DFT results

1. Mg2SBr2 (P-3m1): r²SCAN+rVV10 formation energy -1.70 eV per atom
2. Pb$_{2}$Cs$_{2}$O$_{3}$ (No. 160): r²SCAN, static, by perturbation theory powder-averaged static d 6.50 pm/V, largest static d for like polarisations 8.29 pm/V
3. BiOI (No. 12): r²SCAN, of the electrons alone birefringence 0.627, refractive index 2.548
4. AlInI$_{4}$ (No. 88): r²SCAN+rVV10 net magnetic moment 0.00 μB per atom